Computed values

We ran PBEsol on Al_{Mg} (site 1 of 3) in magnesium zinc oxide (Mg₃Zn₅O₈) [#156] (1 in every 9 substituted) and found that its computed gap between filled and empty levels is 0.000 eV.

When N substituting for S (next to 3 Cd and 1 Zn) in CdZnS2 [P3m1] (5.56% N) is calculated with PBE, the computed gap between filled and empty levels is 0.000 eV.

When F substituting for O (site 7 of 8) in MgZn7O8 [P3m1] (1 in 24) is calculated with r2SCAN, the computed gap between filled and empty levels is 0.000 eV.

We ran PBEsol on a Zn substitutional on B (site 4 of 6) in B2NP [Cm, #8] (doped with 16.7% zinc) and found that its computed gap between filled and empty levels is 0.000 eV.

We ran PBEsol on neutral V_{Ru} in intermetallic RuCuAl [#216] (24-atom supercell) and found that its computed gap between filled and empty levels is 0.000 eV.

We ran PBE on Si_{N} in CuAu-ordered GaAlN₂ (12.5% Si-doped) and found that its computed gap between filled and empty levels is 0.000 eV.

We ran PBEsol on Sn_{As} (site 3 of 6) in indium gallium arsenide (InGa₅As₆) [#6] (16.7% Sn-doped) and found that its computed gap between filled and empty levels is 0.000 eV.

We ran PBE on Cd_{In} (next to 1 As and 3 Sb) in In₃PAsSb [#156] (1 in every 12 substituted) (remark: doubtful: the moment doesn't fit the electron count, so bands are partly filled on this k-mesh) and found that its computed gap between filled and empty levels is 0.000 eV.